orthorhombic ordered Zr₀.₅Ti₀.₅Si₂ (F222, orthorhombic); PET-OMat-S (machine-learned potential); volume 15.5 Å³/atom
Sr3LaTaAl3O12 (Amm2); MACE-MPA-0 (machine-learned potential); volume 11.8 Å³/atom
PdZnP4 (Pc); GGA-PBEsol; volume 16.7 Å³/atom
Mg7MnAs4 (P-42m); GGA-PBE; volume 23.2 Å³/atom
trigonal TiW₂MoS₈ (P3m1, trigonal), +1.5% uniaxial strain along [11-20]; optB88-vdW; volume 18.6 Å³/atom
tetragonal Fe₃PtNi (P4mm, tetragonal), +0.8% uniaxial strain along [001]; GGA-PBEsol; volume 12.0 Å³/atom
D022 NbAl3 (I4/mmm); GGA-PBE; volume 16.1 Å³/atom
orthorhombic CdB₂CSi (Ima2, orthorhombic), at 9 GPa; GGA-PBEsol; volume 11.8 Å³/atom